DFT results

formula & case & functional & remark & log10 of the Si₃N₄/SiO₂ uptake rate ratio at 250 °C & log10 of the Si₃N₄/SiO₂ uptake rate ratio at 350 °C \\
\hline
amorphous Si₃N₄ bearing 4.3 NH₂ and 4.3 NH nm⁻² compared with amorphous SiO₂ bearing 4.1 OH nm⁻² & initial uptake of bis(acetylacetonato)dicarbonylruthenium with no inhibitor, precursor at 10 Pa & transition-state theory on optB88-vdW//r2SCAN+rVV10 (no better than guessing on published processes) & r2SCAN+rVV10 missed its lab check on sticking probabilities; first steps on ideal surfaces, not a film's selectivity; one patch of a glass that a learned potential made; the slab has a lower form; this approach missed its lab check on selectivity; uptake on Si3N4 may be too low; uptake on SiO2 is rough & -0.3 & -0.2 \\